First-principles data

## GaSb-I
r2SCAN meta-GGA results
compression modulus: 52 GPa
experiment: bulk modulus 56 GPa (zincblende)

## Al3Ga2PAs4 [Imm2]
GFN1-xTB (tight binding) results
compression modulus: 64 GPa

## HfTe2 [P63mc]
rev-vdW-DF2 results
compression modulus: 26 GPa

## Cd3Mg2SeTe4 [Cm]
PET-MAD-S 1.6 (machine-learned potential) results
compression modulus: 39 GPa

## Zn2Ga2Co3 [R-3m]
PET-OMat-S (machine-learned potential) results
compression modulus: 132 GPa

## BiCdI [P21/m]
r²SCAN+D3(BJ) results
compression modulus: 18 GPa

## TaGe2 [P4/nmm]
PET-OMat-S (machine-learned potential) results
compression modulus: 141 GPa

## V2LaSi2C [P4/mmm]
PET-MAD-S 1.6 (machine-learned potential) results
compression modulus: 129 GPa

## Zn4Al6Sr [P-6m2]
r2SCAN meta-GGA results
compression modulus: 71 GPa

## Pd2ZrMg [Fm-3m]
PET-MAD-S 1.6 (machine-learned potential) results
compression modulus: 112 GPa

## W4Nb2TaMo [C2/m]
PET-OMat-S (machine-learned potential) results
compression modulus: 245 GPa

## Gd3O2F4 [I4/mmm]
r2SCAN meta-GGA results
compression modulus: 137 GPa

## In2Ru8Sc5Hf [P2/m]
MACE-MPA-0 (machine-learned potential) results
compression modulus: 144 GPa

## VLiSe2 [P-3m1], at 4 GPa
PET-OMat-S (machine-learned potential) results
compression modulus: 63 GPa

## Mo6W [C2/m]
PET-OMat-S (machine-learned potential) results
compression modulus: 254 GPa

## W2AlC [P63/mmc]
r2SCAN meta-GGA results
compression modulus: 219 GPa

## SnZnCu2SeTe3 [Ama2]
PET-OMat-S (machine-learned potential) results
compression modulus: 47 GPa

## Ta4RhAl [I422]
MACE-MPA-0 (machine-learned potential) results
compression modulus: 229 GPa

## GaNi2Eu [P63/mmc]
r2SCAN meta-GGA results
compression modulus: 73 GPa

## MoVSiC3 [P3m1]
PET-OMat-S (machine-learned potential) results
compression modulus: 201 GPa

## Mn3Ru5 [I4/mmm]
MACE-MPA-0 (machine-learned potential) results
remark: not the ground state
compression modulus: 207 GPa

## WC-type ZrTe
r2SCAN meta-GGA results
compression modulus: 100 GPa

## ZrHf4N4 [I4/m]
PET-MAD-S 1.6 (machine-learned potential) results
compression modulus: 210 GPa

## W5Ta4 [P-3m1]
EAM (force field) results
compression modulus: 249 GPa